Calculated properties

Mg6LuNaS8 (P-3m1, no. 164) by HSE06 → magnetic moment per atom 0.00 Bohr magnetons per atom
Nb4Zr (C2/m, no. 12) by r2SCAN → magnetic moment per atom 0.00 Bohr magnetons per atom
BaGaBi (P3m1) by r2SCAN → magnetic moment per atom 0.00 Bohr magnetons per atom
CoAl(BO3)2 (R-3) by r2SCAN+U → magnetic moment per atom 0.00 Bohr magnetons per atom
NpZnBa2O6 (Fm-3m, no. 225) by r2SCAN+U → magnetic moment per atom 0.00 Bohr magnetons per atom
ordered Na0.5Li0.5Zn2InTe4 (P-4, no. 81) by HSE06 → magnetic moment per atom 0.00 Bohr magnetons per atom
Ga3Ni3Si4 (Im-3m, no. 229) by r2SCAN → magnetic moment per atom 0.00 Bohr magnetons per atom
HgTe2 (P-4m2) by r2SCAN+rVV10 → magnetic moment per atom 0.00 Bohr magnetons per atom
ordered Ga0.5Al0.5S (R3m, no. 160) by r2SCAN+rVV10 → magnetic moment per atom 0.00 Bohr magnetons per atom
beta-PdH by r2SCAN → magnetic moment per atom 0.00 Bohr magnetons per atom
InCsSb4 (C2, no. 5) by r2SCAN → magnetic moment per atom 0.00 Bohr magnetons per atom
NbC8 (P6/mmm, no. 191) by PBEsol (remark: the magnetic order is undecided) → magnetic moment per atom 0.00 Bohr magnetons per atom
BeCaI4 (Pnma, no. 62) by r2SCAN+rVV10 → magnetic moment per atom 0.00 Bohr magnetons per atom
Fe2O3 (I4_1/amd, no. 141) by r2SCAN+U → magnetic moment per atom 0.00 Bohr magnetons per atom; vs expt.: Fe2O3 (maghemite): saturation moment per atom 0.476 μB (powder)
Ge2Si (P4_32_12, no. 96) by HSEsol → magnetic moment per atom 0.00 Bohr magnetons per atom
CoNi2KO6 (P1, no. 1) by r2SCAN+U → magnetic moment per atom 0.00 Bohr magnetons per atom
CuTe (P4/nmm) by r2SCAN+rVV10 → magnetic moment per atom 0.00 Bohr magnetons per atom
BeZnTe2 (P3m1, no. 156) by r2SCAN → magnetic moment per atom 0.00 Bohr magnetons per atom
Ta5Se2 (I4/mmm) by optB86b-vdW → magnetic moment per atom 0.00 Bohr magnetons per atom
half-Heusler RhZrSb by r2SCAN → magnetic moment per atom 0.00 Bohr magnetons per atom
TcNb9Hf2 (P4/mmm, no. 123) by r2SCAN → magnetic moment per atom 0.00 Bohr magnetons per atom
Zn2Ti2N (P-3m1, no. 164) by r2SCAN+D4 → magnetic moment per atom 0.00 Bohr magnetons per atom
W2SnTi2PbO12 (Pc, no. 7) by r2SCAN → magnetic moment per atom 0.00 Bohr magnetons per atom
MnB4 (P6_3/mmc, no. 194) by r2SCAN → magnetic moment per atom 0.16 Bohr magnetons per atom